According to r2SCAN, Li3Mn2USe6 in C2/m has a computed E_g^dir of 0.45 eV and a computed SOC-corrected band gap of 0.40 eV. According to r2SCAN, V3Mo2Cr in Cmmm has a plasma frequency of 4.54 eV, a v_F,rms of 3.72 ×10⁵ m/s, a ρλ of 9.75 ×10⁻¹⁶ Ω m², a plasma frequency along the direction where it is lowest of 3.87 eV, a maximum plasma frequency of 4.98 eV and a ρ × λ (best axis) of 8.32 ×10⁻¹⁶ Ω m². At the r2SCAN level, PdCuAgAu in P4mm shows an average Bader charge of Pd of -0.22 e, an average Bader charge of Cu of 0.32 e, an average Bader charge of Ag of 0.16 e and an average Bader charge of Au of -0.26 e. According to r²SCAN+U shifted to the HSE06 gap, YInMo2O8 in P-3m1, trigonal has an ordinary refractive index at 589 nm of 1.99 and a refractive index along the c axis at 589 nm of 2.01. At the r²SCAN+rVV10 level, Ag2S3 in Fdd2, orthorhombic shows a number of electrons in occupied 4d states per Ag atom of 9.8, an occupied Ag 4d band center relative to the valence band maximum of -4.35 eV, a number of electrons in occupied 3p states per S atom of 4.3 and an occupied S 3p band center relative to the valence band maximum of -4.44 eV. At the r²SCAN+U level, Cs2Mn(AsO4)(CO3) in P21/m, monoclinic shows a number of electrons in occupied 5p states per Cs atom of 6.0, an occupied Cs 5p band center relative to the valence band maximum of -6.22 eV, a number of electrons in occupied 3d states per Mn atom of 4.9, an occupied Mn 3d band center relative to the valence band maximum of -3.16 eV, a number of electrons in occupied 2p states per C atom of 1.4 and an occupied C 2p band center relative to the valence band maximum of -6.32 eV. At the r2SCAN level, Rh2NbGa in I4/mmm, tetragonal shows an elastic constant C11 of 286 GPa, an elastic constant C12 of 217 GPa, an elastic constant C13 of 178 GPa, an elastic constant C33 of 363 GPa, an elastic constant C44 of 72.6 GPa and an elastic constant C66 of 166 GPa. According to r2SCAN, WRu2Pt in P4/mmm, tetragonal has a minimum Ru–Pt interatomic distance of 2.71 angstrom and a minimum W–Ru interatomic distance of 2.71 angstrom. According to r2SCAN, LaTi2Ga4 in I4/mmm, tetragonal has a first-neighbor distance r(Ga–Ga) of 2.61 angstrom, a first-neighbor distance r(Ti–Ti) of 2.81 angstrom and a minimum La–Ga interatomic distance of 2.99 angstrom. At the r2SCAN level, SrCu2Zn in R-3m, rhombohedral shows an interband contribution to ε_2 at 0.5 eV of 72, an interband contribution to ε_2 at 0.75 eV of 28, an interband contribution to ε_2 at 1 eV of 25, an interband contribution to ε_2 at 1.25 eV of 12, an interband contribution to ε_2 at 1.5 eV of 7.1 and an interband contribution to ε_2 at 2 eV of 4.4. According to r2SCAN, TaNb2Ru5 in Pbam has an absolute value of the nuclear quadrupole coupling constant of niobium of 12.7 MHz and a highest Nb NQR frequency of 2.03 MHz. At the r2SCAN level, Ca5Cu3 in I4/mcm, tetragonal shows a real permittivity ε′ at 633 nm of -11 and an Im(ε) at 633 nm of 7.9. At the r²SCAN+U level, Mg7FeSi4O16 in P-1 shows a G-modulus of 79.7 GPa, an elastic modulus (E) of 199 GPa, a transverse contraction ratio of 0.25, a crystal density of 3.38 g/cm³, a bulk modulus under hydrostatic loading of 130 GPa and an elastic anisotropy index Aᵁ of 0.21. According to r2SCAN, Ta3Co3N in Fd-3m has a magnetic moment per atom of 0.67 Bohr magnetons per atom. At the r²SCAN+rVV10 level, CaMgSnCl6 in P-31c, trigonal shows an in-plane (ab) hole effective mass of 0.97 m₀ and an effective hole mass along the crystallographic c axis of 0.70 m₀. According to r²SCAN+U, Bi2NiRuO6 in P21/c has a Ni-projected spin moment magnitude from a calculation with spin-orbit coupling of 1.67 μ_B and a Ru-projected spin moment magnitude from a calculation with spin-orbit coupling of 1.02 μ_B. At the r2SCAN level, Au2Sn in Pnma shows an interband contribution to ε_2 at 3 eV of 7.7 and an interband contribution to ε_2 at 5 eV of 5.0. At the HSE06 level, V2O2IBr in Pmm2, orthorhombic shows a computed E_g^dir of 1.75 eV and a computed SOC-corrected band gap of 1.59 eV. According to r²SCAN+rVV10, CsKCdCl4 in P21/m, monoclinic has an n-type DOS effective mass of 0.53 m₀, a conduction band effective density of states N_c at 300 K of 9.6e+18 per cm³, a CB1–CB2 separation of 0.99 eV, an effective mass of holes of 1.6 m₀, a density-of-states mass m_d* for holes of 5.2 m₀ and an effective density of states in the valence band at 300 K of 3e+20 per cm³. According to r²SCAN+rVV10, Al2Se2BrCl in Cm has an E_form of -1.25 eV atom⁻¹. At the r²SCAN+rVV10 level, Tl2PdSe2 in Pbam, orthorhombic shows a V/N of 25.4 Å³ per atom. According to r²SCAN+U, Cu2MnO4 in I41/amd, tetragonal has an E_form of -1.01 eV atom⁻¹. According to r2SCAN, TmIr2 in Fd-3m has a B_0 of 224 GPa. According to r2SCAN, Ca2PtAu in Amm2, orthorhombic has a DOS at E_F of 0.34 per eV per atom. At the r²SCAN+U level, CoAm2(SO4)2(TeO3)2 in P-1, triclinic shows a zz component of the Co electric-field-gradient tensor in its principal axis system of 10.1 ×10²¹ V/m², a quadrupole asymmetry parameter for cobalt of 0.45, an absolute value of the nuclear quadrupole coupling constant of cobalt of 103 MHz, a highest Co NQR frequency of 21.6 MHz, a zz component of the Te electric-field-gradient tensor in its principal axis system of -48.0 ×10²¹ V/m² and a quadrupole asymmetry parameter for tellurium of 0.12. At the r2SCAN level, NbPd6Sb in P4/mmm, tetragonal shows an E_form of -0.39 eV atom⁻¹. According to r²SCAN shifted to the HSE06 gap, Ra2ZnN2 in I4/mmm has an ordinary refractive index at 589 nm of 2.63 and a refractive index along the c axis at 589 nm of 2.97. At the r²SCAN shifted to the HSE06 gap level, BeV2O6 in C2/c, monoclinic shows a refractive index in the long-wavelength limit of 1.92, an electronic contribution to the dielectric constant of 3.69, a n(589 nm) of 1.99, a long-wavelength birefringence of 0.135, a Δn at 589 nm of 0.146 and an Abbe number of 19. According to r²SCAN shifted to the HSE06 gap, BaPdCm2O5 in P4/mbm, tetragonal has an ordinary refractive index at 589 nm of 2.30 and a refractive index along the c axis at 589 nm of 2.38. According to r²SCAN+rVV10, K3NpV2Se6 in C2/m, monoclinic has a computed SOC-corrected band gap of 0.00 eV. According to r2SCAN, SrMg3 in Fm-3m, cubic has a L* value of 86, a color coordinate a* of 1, a CIELAB b* of -2 and a C* value in CIELAB color space of 2. At the r2SCAN level, LaTaON2 in Fmmm, orthorhombic shows a zz component of the La electric-field-gradient tensor in its principal axis system of -12.0 ×10²¹ V/m², a quadrupole asymmetry parameter for lanthanum of 0.71, an absolute value of the nuclear quadrupole coupling constant of lanthanum of 59.9 MHz, a highest La NQR frequency of 12.2 MHz, a zz component of the Ta electric-field-gradient tensor in its principal axis system of 29.5 ×10²¹ V/m² and a quadrupole asymmetry parameter for tantalum of 0.08.